First-principles data

compound & space group & case & method & result \\
\hline
Pb₂SnSeTe₂ & Imm2 & (010) in-plane biaxial strain of +1.6% & r²SCAN & volume 33.4 Å³/atom \\
RuCoNi₂ & R3̄m & with the lattice vectors of FeCoNi₂ & GGA-PBEsol & Drude plasma energy (along c) 4.972 eV; resistivity times mean free path, ρλ (mean over directions) 5.008 10⁻¹⁶ Ω m²; resistivity times mean free path, ρλ (in the basal plane) 4.321 10⁻¹⁶ Ω m²; resistivity times mean free path, ρλ (along c) 7.340 10⁻¹⁶ Ω m² \\
Mg₂ZnO₃ & Immm & - & HSE06@PBE & calculated smallest direct gap 4.939 eV \\
B1 silicon carbide & - & [111] axis strained by +3.6%, remaining dimensions unchanged & GGA-PBE & density of states within about 0.2 eV of the Fermi level 0.166 states/eV per atom; mean Fermi velocity 5.867 10⁵ m/s; uniaxial stress, positive in tension 21.93 GPa \\
manganese telluride (MnTe) & P6₃/mmc & P = 1 GPa & HSE06 & net magnetic moment 0.00 μB/atom \\
Ag₂TaNbO₆ & R3 & - & HSE06@PBE & calculated smallest direct gap 3.995 eV \\
RbScNb₂O₆ & I4̄2m & - & GGA-PBEsol & formation energy -2.61 eV/atom \\
LaBrCl₂ & Pm & [100] axis strained by +3%, remaining dimensions unchanged & PBE0@PBE & calculated smallest direct gap 6.809 eV \\